DFT results

According to DFT (r2SCAN), the (10-10) surface of YPt2In (P63/mmc) (ending in half a plane of In over YPt2) has a surface energy of 1.4 J/m². According to DFT (r2SCAN), a (0001)-oriented surface of Ba$_{6}$O$_{18}$W$_{3}$Y$_{2}$ (R$\bar{3}$m, rhombohedral) (terminated by Ba over 3 O) has a surface energy of 0.5 J/m². At the DFT (r2SCAN) level, a (001)-oriented surface of AlMgPt (Pnma, orthorhombic) (terminated by Mg over Pt) shows a surface energy of 1.4 J/m². According to r2SCAN+rVV10, a (0001)-oriented surface of CSe$_{2}$Ta$_{2}$ (P$\bar{3}$m1, trigonal) (terminated by Se over Ta) has a surface energy of 0.2 J/m².